Calculated properties

slab model of the orthorhombic Pca21 Hf0.5Zr0.5O2 (001) surface (free-standing, 8 cation layers), polar axis: c, ordering: alternate Hf and Zr planes, cell area: 26 Å², adsorbed per face: 2 H2O/cell, positive-to-negative face transfer: 1 H⁺/cell
functional: r²SCAN+rVV10
remark: not checked against measurements
distance between cation planes 7 and 8, counting from the positively polarised side: 2.517 Å